Calculated properties

Zn4MgS4Se (R3m), uniaxial ε_[1-100] = +1.5%, ε_⊥ = 0
functional: DFT-PBEsol
electron effective mass m*: 0.16 mₑ

strontium zirconate (Pm-3m), fixed SrTiO3 cell
functional: DFT-PBEsol
electron effective mass m*: 0.42 mₑ